Simulation summary

Calculations on K2PbCd2Te4 [C2/m] with r²SCAN+rVV10 yield a cell volume per atom of 35 Å³ per atom.
Calculations on Na3TbEr2Te6 [C2/m] with r²SCAN+rVV10 yield a cell volume per atom of 31 Å³ per atom.
Calculations on Eu(NO3)3 [P21/c] with r²SCAN+rVV10 yield an O 2p orbital occupancy per atom of 4.4 and a DOS-weighted average of E − E_VBM over occupied O 2p states of -3.33 eV.
Calculations on K3Ag2PbCl9 [P-3m1] with r²SCAN+rVV10 yield a color coordinate L* of 32, an a* value of 39, a CIELAB b* of 20 and a chroma in the CIE L*a*b* colour space of 44.
With HSE06, we obtain for Li2CoAlO4 [C2/m] a calculated band-gap energy of 4.5 eV.
With r²SCAN+U, we obtain for BaFeIrO6 [P312] an average Bader charge of Ba of 1.71 e, an average Bader charge of Fe of 1.93 e, an average Bader charge of Ir of 2.40 e and an average Bader charge of O of -1.01 e.
Calculations on C12H15Cl2NO4 [P-1] with r²SCAN+rVV10 shifted to the HSE06 gap yield a direct-transition absorption onset at α = 1 × 10⁴ cm⁻¹ of 4.84 eV, a calculated absorption threshold measured from the band-gap energy of 0.00 eV, a direct-transition absorption onset at α = 10 × 10⁴ cm⁻¹ of 4.92 eV, an α_direct at λ = 589 nm of 0.00 per μm and an ideal solar cell efficiency for a 0.5 μm thick absorber with direct absorption only of 0.0 %.
With r²SCAN+rVV10, we obtain for Ac3GeSe2 [Immm] a formation energy from the elements of -1.9 eV/atom.
With r²SCAN+rVV10, we obtain for GdFe(CN)6·4H2O [Cmcm] a C44 of 20.2 GPa, a C55 of 9.1 GPa and a C66 of 8.9 GPa.
Calculations on Ti4AuSiN2 [P-6m2] with r2SCAN (remark: metallic, and in good metals electrons carry most of the heat) yield an electronic part of the thermal conductivity at 300 K derived from the electrical resistivity via the W–F law of 22 W/m-K, a Pugh ratio (K/G) of 2.04, a compressional wave velocity of 6.64 km/s, a vt of 3.62 km/s, an average elastic wave velocity vm of 4.03 km/s, a Debye temperature θD of 513 K and a lower limit of lattice thermal conductivity of 1.4 W/m-K.
Calculations on ScNiPtGa [P-6m2] with r2SCAN yield a Ni–Ga nearest-neighbor distance of 2.48 Å, a Pt–Ga nearest-neighbor distance of 2.54 Å, a Sc–Ni nearest-neighbor distance of 2.75 Å and a Sc–Pt nearest-neighbor distance of 2.76 Å.
With r2SCAN, we obtain for Sr2Ir2Al [C2/c] an average Bader charge of Sr of 1.30 e, an average Bader charge of Ir of -2.10 e and an average Bader charge of Al of 1.60 e.
Calculations on Cs3PrEr2Te6 [C2/m] with r²SCAN+rVV10 yield a formation energy from the elements of -1.7 eV/atom.
With r²SCAN+U+rVV10, we obtain for Na3Tl3MnI8 [R-3m] an average Bader charge of Na of 0.86 e, an average Bader charge of Tl of 0.60 e, an average Bader charge of Mn of 1.24 e and an average Bader charge of I of -0.70 e.
With r2SCAN, we obtain for Sc6Ni5Cu [Cmmm] a cell volume per atom of 16 Å³ per atom.
Calculations on MgNi2SbO6 [R3] with r²SCAN+U yield an average Bader charge of Mg of 1.77 e, an average Bader charge of Ni of 1.39 e, an average Bader charge of Sb of 3.03 e and an average Bader charge of O of -1.26 e.
Calculations on TiVMoCo [P4mm] with r2SCAN yield a width of the hyperbolic region of 0.00 eV and an average interband dielectric loss factor ε″ over the 800–2500 nm band of 52.
Calculations on La3Pt7Si4 [C2/m] with r2SCAN yield an unscreened free-electron (Drude) plasma energy of 2.76 eV, a lowest bare plasma energy over all polarisations of 2.27 eV, a position of the lowest plasmon resonance of 15.14 eV, an absorptance averaged over the solar spectrum in the opaque limit of 47 %, a T_lum (film thickness 10 nm) of 24 % and a width of the hyperbolic region of 0.00 eV.
With r2SCAN, we obtain for Sc2Ni8P [Amm2] a Ni–P nearest-neighbor distance of 2.06 Å, a smallest nickel–nickel separation d_min of 2.34 Å and a Sc–Ni nearest-neighbor distance of 2.67 Å.
Calculations on CsSrCdF6 [Imma] with r2SCAN yield a principal EFG component Vzz at the Cs site of 4.05 ×10²¹ V/m², an asymmetry parameter η of the Cs EFG tensor of 0.02, a magnitude of CQ(Cs) of 0.336 MHz, a highest Cs NQR frequency of 0.072 MHz, a principal EFG component Vzz at the Sr site of -8.58 ×10²¹ V/m² and an asymmetry parameter η of the Sr EFG tensor of 0.14.
Calculations on TiVAg [I4/mmm] with r2SCAN yield an imaginary dielectric function ε2 (interband only) at 3 eV of 15 and an imaginary dielectric function ε2 (interband only) at 5 eV of 6.8.
Calculations on La4Sn5Ge2 [P2/m] with r2SCAN yield an imaginary dielectric function ε2 (interband only) at 3 eV of 13 and an imaginary dielectric function ε2 (interband only) at 5 eV of 7.7.
Calculations on AgAu2Sn2 [Immm] with r2SCAN yield an Au–Sn nearest-neighbor distance of 2.77 Å and an Ag–Au nearest-neighbor distance of 2.80 Å.
Calculations on Pd8AgAs2 [C2/m] with r2SCAN yield a color coordinate L* of 79, an a* value of -1, a CIELAB b* of 2 and a chroma in the CIE L*a*b* colour space of 2.